Computed values

TiAl3-type InPd₃, +2.4% shear, axes [100] and [001]; PBEsol+DMFT; maximum PM-phase persistent d-shell moment: 0.017 Bohr magnetons; maximum short-time (τ = 0) d-shell moment: 0.683 Bohr magnetons; quasiparticle mass enhancement: 1.042
Mg₃AuRh₄ (space group No. 123); DFT (r2SCAN); crystallographic density Dx: 9.449 g/cm^3; nearest-neighbor distance averaged over all atoms: 2.676 Å; cell parameter a: 4.391 Å; lattice parameter c: 6.210 Å; ⟨d⟩ from the Mg site to its 8 NNs: 2.680 Å
trizinc diarsenide (Zn₃As₂) (space group No. 164); WC; DOS near EF (about ±0.2 eV): 0.238 states/eV per atom
AlZnSbSe (space group No. 160); DFT-PBEsol; lowest zone-centre optic mode frequency (negative when imaginary): 48.79 cm⁻¹